Calculated properties

We ran r2SCAN ΔSCF on r2SCAN+rVV10 geometries on a surface Hf atom (bonded to 5 O and H, and to C of the adsorbate; 0.8 Å below the adsorbate-free surface's top heavy atom) beside intact adsorbed GaEt3 on bare monoclinic HfO2(001) (coverage 0.95 per nm²) (remark: its lab check passed, but had no case like this; the surface is metastable, as it has a lower form; its calibration, in a metal, may not carry over; less sure for a transition metal in a compound) and found that its BE(Hf 4f7/2) relative to E_vac of the surface prior to adsorption (single-line experimental calibration) is 22.15 eV.